## FeCdCs4F8 [Cmmm, #65]
PBEsol results
longitudinal acoustic velocity (polycrystalline average): 3.194 km s⁻¹
transverse wave speed c_T in a polycrystalline solid: 1.628 km s⁻¹
θ_D from elastic constants: 200.5 K

## TaNb2Co9, (0001) film, about 12 Å thick (on the ordered crystal's own axes)
r²SCAN results
work function Φ: 4.81 eV

## In4Mg4Ba5 [C2/m, #12], (101) facet, thickness t = 4.7 Å
PBEsol results
calculated VBM–CBM gap: 0.00 eV

## Sn2Gd [Cmcm, #63], (010) facet, thickness t = 8.1 Å
PBEsol results
work function Φ: 4.10 eV

## CdHg3STe3 [Amm2]
HSE06 results
atomic volume: 32.8 Å^3/atom

## ReTl2Cl2Br4 [C2/m, #12], (110) facet, thickness t = 5.7 Å
PBEsol results
remark: not the ground state
largest atomic spin magnetic moment: 1.862 μB

## Ni2La2GeSi [P4mm, #99]
r²SCAN results
density of states N(E) averaged over approximately E_F ± 0.4 eV: 0.728 states/eV per atom

## calcium nitride hydride (Ca2NH) [Fd-3m, #227], neutral missing Ca atom, 32-atom host supercell
r²SCAN results
average outward movement of the atoms coordinating the defect site: 0.188 Å
maximum displacement of a host atom from its unrelaxed position: 0.287 Å

## GaNi4Sc [Cmmm, #65], neutral antisite Ga on the Sc sublattice, 36-atom host supercell
r²SCAN results
average outward movement of the atoms coordinating the defect site: -0.020 Å
maximum displacement of a host atom from its unrelaxed position: 0.150 Å

## BaSb2B2O7 [R32, #155]
r²SCAN results
length of lattice vector a: 5.101 Å
cell parameter along the c axis: 22.04 Å

## Ga5Au2, (001) film, ~10 Å thick, indexed on the ordered crystal's axes
HISS results
work function Φ: 4.35 eV

## CoPtNi2Al2 [P4mm], (110) surface, 6.0 Å film
PBEsol results
mean nearest-neighbour (NN) spacing: 2.407 Å
z_max − z_min of the slab's atomic positions: 4.325 Å
minimum interatomic distance: 2.331 Å

## Rb3K2CuP2 [R-3m]
r²SCAN results
electron band mass: 0.26 m_0

## Ga6N2PAs3 [P1, #1], neutral O interstitial defect, 24-atom host supercell
r²SCAN results
density of states N(E) averaged over approximately E_F ± 0.4 eV: 0.051 states/eV per atom

## Ru3V2Ge2 [R3m, #160], (11-20) facet, thickness t = 8.3 Å
r²SCAN results
work function Φ: 4.53 eV

## Mg2TeS [Cm, #8]
PBEsol results
E_f: -1.07 eV atom⁻¹